Computed values

oxidation of the Ge–H bond in the Ge cluster model GeH(GeH3)F-H by H2O2 in aqueous solution, 3 further explicit waters, etchant at 1 mol/L, multistep oxidation; LC-ωPBE-D3(BJ)/SMD//B3LYP-D4 (remark: this method missed its lab check); Gibbs free energy of association of the separated reactants into the reactant complex at 25 °C: 28.3 kJ mol⁻¹; Gibbs energy of the addition intermediate at 25 °C measured from the isolated reactants: 70.7 kJ mol⁻¹; ΔG‡ of TS2 measured from the separated reactants at 25 °C (H–O formation with Ge–H and O–O scission): 163.8 kJ mol⁻¹; ΔG of the product complex vs. separated reactants (25 °C): -358.2 kJ mol⁻¹
Si-Si bond oxidation by peracetic acid in water (Si cluster model SiHF2-SiH3), 3 further explicit waters, etchant at 1 mol/L, multistep oxidation; ωB97M-V/SMD//B3LYP-D4 (remark: this method missed its lab check); Gibbs free energy of association of the separated reactants into the reactant complex at 25 °C: 22.7 kJ mol⁻¹; Gibbs energy of the addition intermediate at 25 °C measured from the isolated reactants: 30.3 kJ mol⁻¹; Gibbs energy of the second transition state relative to the separated reactants (2 Si-O bonds form, Si-Si breaks and O-O breaks, 25 °C): 57.2 kJ/mol; ΔG of the product complex vs. separated reactants (25 °C): -529.7 kJ mol⁻¹
Si–Si bond rupture in aqueous medium with OH⁻ as the etching species (silicon represented by the cluster SiH2(SiH3)–SiH3), 3 further explicit waters, etchant at 1 mol/L, associative path; ωB97M-V/C-PCM//B3LYP-D4 (remark: this method missed its lab check); Gibbs free energy of association of the separated reactants into the reactant complex at 25 °C: 38.8 kJ mol⁻¹; ΔG‡(TS1) vs. separated reactants (Si–O formation, 25 °C): 40.8 kJ mol⁻¹; relative Gibbs energy of intermediate 1 (adduct, 25 °C, separated reactants = 0): 28.8 kJ mol⁻¹; ΔG‡ of TS2 (Si–Si scission, 25 °C) measured from the separated reactants: 46.0 kJ mol⁻¹; Gibbs energy of the 2nd intermediate with respect to the infinitely separated reactants at 25 °C (bond ruptured, new group attached to the centre): 30.8 kJ mol⁻¹; ΔG of the product complex vs. separated reactants (25 °C): -63.2 kJ mol⁻¹
the aqueous cleavage of the Y-O bond of Y(OH)F(H2O)-OY(OH)2(H2O) (a cluster model of Y2O3) by HF2⁻, 3 further explicit waters, etchant at 1 mol/L, a path on which the metal first binds the new group; LC-ωPBE-D3(BJ)/SMD//B3LYP-D4 (remark: this method missed its lab check; includes the metal's uptake of water; the metal may hold too few waters; forms with a further bridge, which can be much lower, were left out); Gibbs free energy of association of the separated reactants into the reactant complex at 25 °C: -82.7 kJ mol⁻¹; ΔG‡(TS1) vs. separated reactants (Y–F formation, 25 °C): -62.2 kJ mol⁻¹; G_rel of the 1st intermediate (intact bond, new metal-bound group other than H2O, T = 25 °C, referenced to separated reactants): -108.4 kJ mol⁻¹; free energy of the second transition state (formation of the Y–F bond) relative to the isolated reactants at 25 °C: -73.3 kJ mol⁻¹; ΔG(separated reactants → Int2) at 25 °C, with the bond still intact and a new ligand other than water on the metal: -120.9 kJ mol⁻¹; ΔG of the product complex vs. separated reactants (25 °C): -86.1 kJ mol⁻¹